Computed values

## amorphous InGaZnO4 of low density (5.24 g/cm³), Zn atom (bonded to 4 O at 1.92 to 2.01 Å), defect-free, quenched sample 3
r²SCAN results
remark: such values missed their lab check; a learned potential made the glass
C_Q(⁶⁷Zn): 38.2 MHz
quadrupole asymmetry parameter η: 0.42